[HSE] B19 MoRh (space group Pmma), +2.4% uniaxial strain along [010] (remark: doubtful): strain-induced change in total energy = 12.50 meV atom⁻¹
[PET-OMat-S (machine-learned potential)] thortveitite (Sc2Si2O7) (space group C2/m), +3% biaxial strain in the (100) plane, other dimensions held: strain-induced change in total energy = 21.89 meV atom⁻¹, mean in-plane stress (negative in compression) = 9.405 GPa
[r²SCAN] rutile SnO2 (space group P4_2/mnm), +2.4% uniaxial strain along [001]: strain-induced change in total energy = 6.662 meV atom⁻¹, tension-positive uniaxial stress = 7.404 GPa
[GGA-PBEsol] Be4Si3CN8 (space group C2), -1.2% uniaxial strain along [001]: strain-induced change in total energy = 1.768 meV atom⁻¹, tension-positive uniaxial stress = -5.894 GPa
[CHGNet 0.3.0 (machine-learned potential)] Pt8NiPd (space group P4/m), +1.6% biaxial strain in the (001) plane, other dimensions held: strain-induced change in total energy = 10.24 meV atom⁻¹, mean in-plane stress (negative in compression) = 6.484 GPa
[CHGNet 0.3.0 (machine-learned potential)] ScAlN2 (space group R3m), -1% biaxial strain in the (11-20) plane: strain-induced change in total energy = 1.840 meV atom⁻¹, mean in-plane stress (negative in compression) = -2.191 GPa
[MS-B86bl] Hf2S (space group P6_3/mmc), -1.5% biaxial strain in the (0001) plane: strain-induced change in total energy = 6.683 meV atom⁻¹, mean in-plane stress (negative in compression) = -3.536 GPa
[r²SCAN] Ca3N2 (space group P-3m1), +1.2% biaxial strain in the (10-10) plane: strain-induced change in total energy = 0.841 meV atom⁻¹, mean in-plane stress (negative in compression) = 0.653 GPa
[Stillinger-Weber (force field)] Zn2Hg4Se5Te (space group P3m1), +1% biaxial strain in the (10-10) plane: strain-induced change in total energy = 1.393 meV atom⁻¹, mean in-plane stress (negative in compression) = 0.820 GPa
[DFT-LDA] GaAl3P3Sb (space group Cm), -1% uniaxial strain along [010]: strain-induced change in total energy = 0.831 meV atom⁻¹, tension-positive uniaxial stress = -1.224 GPa
[GGA-PBEsol] GeSiO4 (space group I4_1md), +2% uniaxial strain along [110], other dimensions held: strain-induced change in total energy = 3.522 meV atom⁻¹, tension-positive uniaxial stress = 6.424 GPa
[GGA-PBEsol] Sn4Se3Te (space group R-3m), +1.5% biaxial strain in the (0001) plane, other dimensions held: strain-induced change in total energy = 4.492 meV atom⁻¹, mean in-plane stress (negative in compression) = 1.698 GPa